r2SCAN gives a •N≡Ga3 dangling bond with an added F, near the interface of SiO2 on polar-face Al0.25Ga0.75N (1.1 Å into the Al0.25Ga0.75N from interface 2, the N face, (000-1), of Al0.25Ga0.75N against SiO2) (remark: one site in one model; the site was built around H, so may be tight; a lower structure may be missing; a nearby site is lower; a lower state of another sort isn't counted; not checked against measurements) an E_b (>0 bound) vs. interstitial F at 4.8 Å in Al0.25Ga0.75N, E_F = E_VBM(Al0.25Ga0.75N) of 1.79 eV.